Formula; Space group; Case; Theory; Remark; Result
rhombohedral Cl₄NaRb₂Tl; R3̄m; -; r2SCAN+rVV10; -; net magnetic moment μ 0.00 μ_B/atom
trigonal BeP₈; P3̄1m; -; r2SCAN; -; calculated bandgap 0.00 eV
cubic AlCl₆Cs₂Li; Fm3̄m; -; r2SCAN; -; enthalpy of formation -2.09 eV atom⁻¹
tetragonal Ge₂NdPt₂; I4/mmm; -; r2SCAN+rVV10; -; enthalpy of formation -0.91 eV atom⁻¹
tetragonal NbSiTi₂; I4̄; -; r2SCAN; -; Fermi velocity (RMS average) 1.32 10⁵ m/s
Nb3Fe3C; Fd-3m; -; r2SCAN; -; "Fermi velocity (RMS average) 1.79 10⁵ m/s; difference in squared plasma frequency (majority spin minus minority spin) 1.8 eV²"
monoclinic KO₃P; P2₁/c; gap: HSE06, wavelength: 589, thickness: 500; r2SCAN with independent particles and HSE06's gap, where absorption reaches 1 per μm; 0.62 eV above the gap; photon energy at which the absorption coefficient reaches 1 μm⁻¹ 7.92 eV
selenospinel CuRh₂Se₄; -; -; r2SCAN; -; resistivity ρ at 300 K 216.1 micro-ohm cm
cubic BInZr₃; Pm3̄m; -; PBEsol; -; electrical resistivity of a square nanowire 8 nm wide at 300 K 92.3 micro-ohm cm
monoclinic Cs₂O₇W₂; C2/c; -; r2SCAN; -; V/N 22.2 A^3/atom
monoclinic O₆PbV₂; C2/m; -; r2SCAN+rVV10; -; V/N 12.2 A^3/atom
trigonal F₃NO; P3̄m1; -; r2SCAN+D4; -; enthalpy of formation -0.57 eV atom⁻¹